Calculated properties

GGA-PBEsol predicts that Hf3Co3Ge2Si in P-6 has a net magnetic moment μ of 0.04 μB/atom.
r²SCAN predicts that NiCuAl in P3m1 (remark: doubtful: it includes the strain energy of another functional's geometry) has a ΔHf of -0.14 eV per atom.
GGA-PBE predicts that AlN2Sc in R-3m, #166 (ε_biax = +3.6% in the (10-10) plane, all other strains zero) has a ⟨dNN⟩ of 2.159 Å, a minimum first-shell coordination distance d_min of Al of 2.104 Å and a longest Al–neighbour distance in the first coordination sphere of 2.187 Å.
DFT-LDA predicts that AlGa3P4 in Amm2, #38 (at 6 GPa) has a computed Eg (direct) of 1.380 eV.